First-principles data

MnScSb2 (#129) / DFT-r2SCAN / states at the Fermi level: 0.24 per eV per atom
WNi3Pt4 (I4/mmm) / DFT-r2SCAN / states at the Fermi level: 0.99 per eV per atom
Hf4CuGa (P4/mcc) / DFT-r2SCAN / states at the Fermi level: 1.06 per eV per atom
Au2PtMg3Sc3 (#189) / DFT-r2SCAN / states at the Fermi level: 0.77 per eV per atom
GaRhMg (#107) / DFT-r2SCAN / states at the Fermi level: 0.41 per eV per atom
MgY3Ca3Se8 (#166) / r²SCAN+rVV10 / states at the Fermi level: 0.20 per eV per atom
Ir4ZrSr2Ge3 (#115) / DFT-r2SCAN / states at the Fermi level: 0.48 per eV per atom
Zr3PdO (Cmcm) / DFT-r2SCAN / states at the Fermi level: 0.52 per eV per atom
Mn2CuSe2S2 (#216) / DFT-r2SCAN / states at the Fermi level: 0.36 per eV per atom
TiNi6Zn3 (P21/m) / DFT-r2SCAN / states at the Fermi level: 0.45 per eV per atom
In3Mn2Hf3 (#189) / DFT-r2SCAN / states at the Fermi level: 0.53 per eV per atom
Fe5YbP3 (#62) / DFT-r2SCAN / states at the Fermi level: 0.50 per eV per atom
IrNiTa (#63) / DFT-r2SCAN / states at the Fermi level: 0.53 per eV per atom
PdCo2Y3 (#123) / DFT-r2SCAN / states at the Fermi level: 0.39 per eV per atom
In5Rh2Ti4 (#10) / DFT-r2SCAN / states at the Fermi level: 0.38 per eV per atom
RhHf6Se2 (#189) / DFT-r2SCAN / states at the Fermi level: 0.49 per eV per atom
Y2NiGe6 (Cmmm) / DFT-r2SCAN / states at the Fermi level: 0.31 per eV per atom
Mg2Ag8Au (C2/m) / DFT-r2SCAN / states at the Fermi level: 0.26 per eV per atom
ZnCuZr6 (#200) / DFT-r2SCAN / states at the Fermi level: 1.06 per eV per atom
Au2Pd8Rh (#12) / DFT-r2SCAN / states at the Fermi level: 1.03 per eV per atom
Ta2Te (P4/nmm) / r²SCAN+rVV10 / states at the Fermi level: 0.82 per eV per atom
Pd4La2Sb3P (#115) / DFT-r2SCAN / states at the Fermi level: 0.33 per eV per atom
In5RhTi (#123) / DFT-r2SCAN / states at the Fermi level: 0.49 per eV per atom
CaBa2SbO6 (#148) / DFT-r2SCAN / states at the Fermi level: 0.54 per eV per atom
CrInSeF2 (#123) / DFT-r2SCAN / states at the Fermi level: 0.29 per eV per atom
Tl2Rb3S4 (#15) / r²SCAN+rVV10 / states at the Fermi level: 0.38 per eV per atom
Mn5Nb4Ti (#123) / DFT-r2SCAN / states at the Fermi level: 0.35 per eV per atom
Sc6MgSn (P4/mmm) / DFT-r2SCAN / states at the Fermi level: 0.75 per eV per atom
Ti3CuGa2 (P4/mmm) / DFT-r2SCAN / states at the Fermi level: 0.49 per eV per atom
Mn5Mo2VB2 (#127) / DFT-r2SCAN / states at the Fermi level: 0.70 per eV per atom
GaNiCoCr (#216) / DFT-r2SCAN / states at the Fermi level: 0.47 per eV per atom
GaRu4Ta3 (#123) / DFT-r2SCAN / states at the Fermi level: 0.76 per eV per atom